{"formula": "adsorbed BH₂N(C(CH₃)(NCH₃))(CH₃) on the (111) surface of rhodium", "xc": "rev-vdW-DF2", "shortest bond from adsorbate B to surface Rh [Å]": 2.10, "shortest bond from adsorbate H to surface Rh [Å]": 1.70, "shortest bond from adsorbate N to surface Rh [Å]": 2.08, "longest B-H bond length within the adsorbate [Å]": 1.40, "B-N bond length within the adsorbate [Å]": 1.51, "longest N-C bond length within the adsorbate [Å]": 1.48}